DFT results

MgHg2Te3 [Cmc21]
functional: r2SCAN and r2SCAN+rVV10
electronic dielectric constant: 8.76
ε_ion: 5.51
refr. index: 2.96
birefringence: 0.037
reflectance in the transparent region below the gap: 0.245
electronic part of the polarisability (α_el): 35.4 Å³ per formula unit

Mo₂Si₄O₇(PO₄)₄ [P-1]
functional: HSE06
electronic dielectric constant: 2.58
refr. index: 1.61
birefringence: 0.084
reflectance in the transparent region below the gap: 0.054
electronic part of the polarisability (α_el): 37.6 Å³ per formula unit